Simulation summary

3C polytype of SiC (F-43m) with bismuth substituting for 3.12% of the silicon at a dopant density of 1.5×10²¹ cm⁻³, periodic doping, neutral charge state, lattice vectors held at pristine r2SCAN values, -43m symmetry at the dopant / r2SCAN (remark: not checked against measurements) / mean Bi nearest-neighbour bond length: 2.135 Å / deviation of the bismuth position from the ideal site: 0.00 Å / mean undoped-host bond length at the substitution site: 1.887 Å
ZnGaInO4 (P2/m), substitutional nitrogen on the oxygen site next to a zinc antisite on the gallium site (N_O–Zn_Ga), Ga and Zn ordered in rows, charge +3, spin 1/2, on the O site with 1 Ga and 3 In at a mean 2.15 Å, about C1 symmetry, nucleus: O with 1 N at 1.35 Å and 3 Zn at 2.07 to 2.19 Å, 1.35 Å from the atom with the most spin / HSE06 / atomic p spin population ρp (PAW sphere): 0.087 electrons
ruthenium cluster (n = 2) on a bare NiAl(110) substrate, lowest total energy among the structures sampled, no cluster-surface reaction / r²SCAN+rVV10 (remark: this method missed its lab check) / energy gain per atom on clustering of isolated adatoms (positive if clustering is favourable): 0.14 eV / energy cost of splitting off one atom as an isolated adatom: 0.28 eV / ΔE per atom relative to bulk metal: 1.99 eV / cohesive energy per atom of the adsorbed cluster, including its bonding to the surface, vs. free atoms (positive = bound): 4.68 eV
amorphous SiO2 with 4.1 OH per nm², MoCl5 adsorbed, 1.45 nm² cell, gas at 10 Pa / transition-state theory on rev-vdW-DF2//r²SCAN+rVV10 (remark: not checked against measurements; one patch of a glass that a learned potential made; the slab has a lower form) / common logarithm of the fraction of sites occupied by the intact molecule at equilibrium at 250 °C, disregarding reactions: -5.9
HfF4 on β-Si3N4(0001) with 6.0 F and 6.0 NH per nm², non-dissociative adsorption, θ = 0.67 nm⁻² / r²SCAN+rVV10 (remark: not checked against measurements) / adsorption energy, negative when adsorption is favourable: -0.77 eV
orthorhombic antipolar HfO2 (space group No. 61, Pbca) containing scandium on 12.5% and niobium on 12.5% of its cation sites, cell and ions relaxed to zero stress, single Hf24Sc4Nb4O64 SQS cell / r2SCAN (remark: not checked against measurements) / shortest pseudocubic lattice parameter: 4.981 Å / middle pseudocubic lattice parameter: 5.046 Å / longest pseudocubic lattice parameter: 5.209 Å
baddeleyite-type HfO2, substitutional manganese on the hafnium site (Mn_Hf), charge +2, spin 5/2, about C1 symmetry, nucleus: O with 3 Hf at 2.14 to 2.20 Å, 2.92 Å from the atom with the most spin / r²SCAN on HSE06 geometries (remark: in a test radical the isotropic part was over 25% off the all-electron value) / isotropic ¹⁷O hyperfine constant A_iso: -17.6 MHz / axial component of the ¹⁷O hyperfine tensor, (A∥ − A_iso)/2: -21.6 MHz
Cu (Fm-3m), palladium-vacancy complex (Pd_Cu–V_Cu), at the lowest point of the migration energy curve / PBEsol (remark: a rival form or path lies close; this method missed its lab check) / relaxation volume: -0.4 Å³
amorphous In-Zn-O with In:Zn = 1:5, O atom (bonded to 1 In and 3 Zn; 3.79 Å from the defect) at an O vacancy holding two H (charge 0; as two H on metals; the missing O was bonded to 1 In and 3 Zn; nearest metals Zn at 2.0 Å, Zn at 2.1 Å, In at 2.4 Å, Zn at 2.6 Å and Zn at 2.6 Å) / HSE06 on r²SCAN geometries (remark: such values missed their lab check; a learned potential made the glass) / ¹⁷O quadrupolar coupling constant C_Q: -2.46 MHz
He + Na system (two neutral atoms in free space), lowest electronic state found, relative to the separated-atom limit / scalar-relativistic Hartree-Fock (remark: not checked against measurements) / interatomic potential at 0.25 Å: 360.0 eV / interatomic potential at 0.3 Å: 243.2 eV / interatomic potential at 0.35 Å: 173.5 eV / interatomic potential at 0.4 Å: 130.1 eV / interatomic potential at 0.45 Å: 102.1 eV / interatomic potential at 0.5 Å: 83.08 eV
pristine NiSi(010) in the Pnma setting with b as the smallest lattice parameter, C atom (bonded to 2 H and 2 C) of intact adsorbed EtCOOH, adsorbate coverage of 0.89 per nm² / r²SCAN+rVV10 (remark: the thin slab distorts; the surface is metastable, as it has a lower form; at best metastable, as a reacted form is lower; a bond of the surface opens) / d(C–H): 1.10 Å / bond distance R(C–C): 1.52 Å / perpendicular height above the outermost heavy atom of the adsorbate-free substrate: 3.0 Å
SiF3 adsorbed on the Si-terminated (10-11) surface of hexagonal MoSi2 / r²SCAN+rVV10//rev-vdW-DF2 (remark: the same calculation in rev-vdW-DF2 missed its lab check) / ΔE_form with HF, SiH4 and H2 gases as the energy reference: -4.74 eV
adsorbed CH on the Al/Ir-terminated (110) surface of IrAl, supercell area of 1.02 nm² / optB88-vdW//rev-vdW-DF2 (remark: not checked against measurements) / integral formation energy per adsorbate at 1.0 nm⁻², CH4(g)/H2(g) references: 1.54 eV / integral formation energy per adsorbate at 3.9 nm⁻², CH4(g)/H2(g) references: 1.64 eV / integral formation energy per adsorbate at 5.9 nm⁻², CH4(g)/H2(g) references: 1.72 eV / integral formation energy per adsorbate at 11.7 nm⁻², CH4(g)/H2(g) references: 2.14 eV
gaseous N2H4, name: hydrazine / ωB97M-V//ωB97X-D3(BJ) / positive-ion energy change on relaxing from the neutral's geometry: -2.16 eV
amorphous In-Zn-O with In:Zn = 1:3, Zn atom (bonded to 5 O; 3.37 Å from the defect) at an O vacancy (charge 0; the missing O was bonded to 1 In and 3 Zn; nearest metals In at 1.7 Å, Zn at 1.8 Å, Zn at 1.9 Å, Zn at 2.3 Å and Zn at 3.4 Å) / r2SCAN (remark: not checked against measurements; a learned potential made the glass; with the core hole its sign may differ) / initial-state Zn 1s binding energy relative to the average for zinc in the defect-free film: -0.07 eV / initial-state contribution to the Zn 1s binding energy shift, referenced to the same atom with no defect present: 0.02 eV
missing O atom near the interface of amorphous HfO2 with amorphous InGaZn4O7, a-InGaZn4O7 side of interface 2, d = 0.9 Å / r2SCAN (remark: one site in one model; shallow levels aren't counted; a nearby site is lower; a lower state of another sort isn't counted; a lower structure may be missing) / stable charge state at the a-InGaZn4O7 VBM: 2 e / stable charge q with the Fermi energy at the amorphous InGaZn4O7 conduction-band edge: 0.00 e